Simulation summary

Pb$_2$SiGe$_2$ (Cm) was studied in PET-OMat-S (machine-learned potential), where its ΔE$_f$ equals 0.26 eV per atom.
ordered PbGeS$_{1.5}$Se$_{0.5}$ (R$\bar{3}$m) was studied in DFT-LDA, where its ΔE$_f$ equals -0.43 eV per atom.